DFT results

GGA-PBEsol gives PdW$_{15}$ [No. 166] (closely spaced dopants) a density of states N(E) averaged over approximately E$_F$ ± 0.4 eV of 0.545 states/eV per atom.

GGA-PBEsol gives ordered Zr$_3$NiSi$_{2.75}$Ge$_{0.25}$ [No. 1] a density of states N(E) averaged over approximately E$_F$ ± 0.4 eV of 0.495 states/eV per atom.

BEEF-vdW gives a neutral Co-on-Ru antisite (site 3 of 3) in Y2Ru3CoSi4 [P-4m2] (30-atom cell, from the pure elements) (remark: doubtful: it includes the strain energy of another functional's geometry) an E$_{form}$ of 0.05 eV.

HSE06 gives CuBiS$_2$ (100) [No. 43] (9.5 Å thin film) an ionization energy of 5.00 eV.

r²SCAN predicts that a scandium-for-molybdenum substitution in cubic perovskite BaMoO$_3$ (1 in every 8 substituted) has a density of states N(E) averaged over approximately E$_F$ ± 0.4 eV of 0.332 states/eV per atom.

rMS-RPBEl predicts that SrCuNiP$_2$ [No. 119] has a density of states N(E) averaged over approximately E$_F$ ± 0.2 eV of 0.306 states/eV per atom.

MACE-MPA-0 (machine-learned potential) predicts that Zr$_3$NiCu$_2$Al$_3$ [No. 189] has an average volume per atom of 16.4 Å³ per atom.

HSE06 predicts that a molybdenum-for-gold substitution in alpha-TiAu (1 in every 16 substituted) has a density of states N(E) averaged over approximately E$_F$ ± 0.4 eV of 0.403 states/eV per atom.

r²SCAN gives Ge substituting for Si in Heusler MnCo2Si [Fm-3m] (1 in 8) a substitution energy of 0.86 eV.

PBEsol+DMFT predicts that La$_2$Ni$_2$Zn [No. 12] has a largest screened d-shell local moment in the paramagnetic phase of 0.048 μB, a maximum equal-time d-shell moment of 1.000 μB and a m*/m$_{band}$ of 1.136.

LDA+U gives a sheet of LiCrBr4 [P2/m] (2 layers) a CBM depth below vacuum of 5.69 eV.

HSE06 predicts that neutral indium on the scandium site (site 2 of 3) in YSc$_6$InN$_8$ [No. 123] (periodic cell with 32 atoms) (remark: doubtful) has a computed widest band gap in the vicinity of the Fermi level of 1.311 eV.